Simulation summary

Q: What does DFT (r2SCAN) give for an O atom (bonded to 3 Ga; 3.05 Å from the defect) at interstitial H (charge +1; as a hydroxyl; nearest metals Ga at 2.3 Å, Ga at 2.3 Å, Ga at 2.5 Å, Ga at 3.3 Å and Ga at 3.3 Å) in amorphous gallium zinc oxide with an atomic Ga:Zn ratio of 5:1 (remark: such values missed their lab check; a learned potential made the glass)?
A: The quadrupole coupling C_Q of ¹⁷O is 4.74 MHz and the field-gradient asymmetry η is 0.18.

Q: What does DFT (r2SCAN) give for an O atom (bonded to 2 In and 1 Ga; 3.70 Å from the defect) at an O vacancy holding one H (charge +1; as H on metal; the missing O was bonded to 2 In and 2 Ga; nearest metals Ga at 1.9 Å, Ga at 2.4 Å, In at 2.4 Å, In at 2.8 Å and In at 3.4 Å) in a-InGaZnO (In:Ga:Zn = 2:3:1) (remark: such values missed their lab check; a learned potential made the glass)?
A: The quadrupole coupling C_Q of ¹⁷O is 6.56 MHz and the field-gradient asymmetry η is 0.55.

Task: estimate the DFT (r2SCAN) result for an O atom (bonded to 1 In, 2 Ga and 1 Zn; 2.17 Å from the defect) at an O vacancy holding two H (charge +2; as one H on metal and a hydroxyl; the missing O was bonded to 2 Ga and 2 Zn; nearest metals Zn at 1.5 Å, Ga at 1.9 Å, Zn at 2.2 Å, Ga at 2.3 Å and Ga at 3.3 Å) in a-InGaZnO (In:Ga:Zn = 1:3:2) (remark: such values missed their lab check; a learned potential made the glass).
Answer: quadrupole coupling C_Q of ¹⁷O 4.76 MHz and field-gradient asymmetry η 0.52

Q: What does HSE06 on r²SCAN geometries give for an O atom (bonded to 2 In and 1 Ga; 3.49 Å from the defect) at interstitial H (charge +1; as a hydroxyl; nearest metals Ga at 2.5 Å, Ga at 2.6 Å, Ga at 2.8 Å, Ga at 2.9 Å and In at 3.1 Å) in amorphous indium gallium oxide with an atomic In:Ga ratio of 1:2 (remark: such values missed their lab check; a learned potential made the glass; includes a lasting rearrangement of the glass)?
A: The quadrupole coupling C_Q of ¹⁷O is 6.42 MHz.

Q: What does LAK on r²SCAN geometries give for an O atom (bonded to 2 In and 2 Ga; 2.61 Å from the defect) at an O vacancy holding one H (charge -1; as H on metal; the missing O was bonded to 4 Ga; nearest metals Ga at 1.4 Å, Ga at 1.8 Å, Ga at 2.3 Å, Ga at 2.5 Å and Ga at 3.3 Å) in amorphous indium gallium oxide with an atomic In:Ga ratio of 1:5 (remark: such values missed their lab check; a learned potential made the glass; it may ionize in a larger cell; metals trap two of the electrons, and in HSE06 such forms are almost never as stable as charge +1)?
A: The quadrupole coupling C_Q of ¹⁷O is 2.67 MHz.

Task: estimate the LAK on r²SCAN geometries result for an O atom (bonded to 1 Ga and 2 Zn; 2.73 Å from the defect) at interstitial H (charge +1; as a hydroxyl; nearest metals Zn at 2.5 Å, Ga at 2.5 Å, Zn at 2.5 Å, Zn at 2.6 Å and Zn at 2.7 Å) in amorphous gallium zinc oxide with an atomic Ga:Zn ratio of 1:5 (remark: such values missed their lab check; a learned potential made the glass).
Answer: quadrupole coupling C_Q of ¹⁷O 4.78 MHz

Task: estimate the DFT (r2SCAN) result for an O atom (bonded to 3 In and 1 Zn; 3.13 Å from the defect) at interstitial H (charge -1; as a hydroxyl; nearest metals Zn at 2.6 Å, In at 2.6 Å, In at 2.9 Å, In at 2.9 Å and In at 3.0 Å) in a-InGaZnO (In:Ga:Zn = 2:1:2) (remark: such values missed their lab check; a learned potential made the glass; it may ionize in a larger cell; metals trap two of the electrons, and in HSE06 such forms are almost never as stable as charge +1).
Answer: quadrupole coupling C_Q of ¹⁷O 2.67 MHz and field-gradient asymmetry η 0.62

Task: estimate the HSE06 on r²SCAN geometries result for an O atom (bonded to 1 In and 2 Ga; 2.84 Å from the defect) at interstitial H (charge -1; as a hydroxyl; nearest metals Ga at 2.3 Å, Ga at 2.5 Å, Ga at 2.5 Å, Ga at 2.9 Å and In at 3.3 Å) in amorphous In-Ga-Zn oxide (In:Ga:Zn = 1:4:1) (remark: such values missed their lab check; a learned potential made the glass; metals trap two of the electrons, and in HSE06 such forms are almost never as stable as charge +1; includes a lasting rearrangement of the glass).
Answer: quadrupole coupling C_Q of ¹⁷O 6.68 MHz